Simulation summary

## isolated slab with 8 metal-atom layers built from bulk ferroelectric Pca21 ZrO₂ in the (011) orientation, polar axis c, with 1 NH3 taken up on each face per 38 Å² cell
r2SCAN on r2SCAN+rVV10 geometries results
remark: not checked against measurements; includes the effect of the field from its faces' net charge; the bare film is only metastable; it may have no barrier to the lower form; only metastable
energy change from the bare film (per NH3 taken up, negative if favorable): -1.153 eV

## a free-standing (100) film of 6 cation layers cut from antipolar orthorhombic (Pbca) Hf0.5Zr0.5O2, indexed on a 10.0 × 5.2 × 5.1 Å cell, Hf and Zr in alternate planes, with 1 × (O replaced by 2 Cl) on each face per 27 Å² cell
one-shot HSE06 on r2SCAN+rVV10 orbitals and geometries results
remark: not checked against measurements; the bare film is only metastable
energy change from the bare film (per O replaced by 2 Cl, taking up HCl and giving off H2O, negative if favorable): -1.325 eV
change in ionisation energy from the bare film (from the bulk band edge, mean of both faces): 1.15 eV